| Compound | Space group | Case | Method | Result |
|---|---|---|---|---|
| PtPdSe2S2 | P21 | - | rev-vdW-DF2 | E_form -0.30 eV/atom |
| InGaAlAs₃ | Imm2, No. 44 | constrained to the InGaAlP₃ lattice | GGA-PBEsol | theoretical lowest direct band-gap energy E_dir 1.074 eV |
| HfPbGeSiO₈ | P1̄, No. 2 | - | DFT-LDA | volume 10.6 Å3/atom |
| WSSe | P3̄m1, No. 164 | P3̄m1 configuration, 14% heteroatomic pairs | PET-OMat-S+D3(BJ) (machine-learned potential) | relative energy E_rel (reference: P6̄m2 ordering) -4.998 meV atom⁻¹ |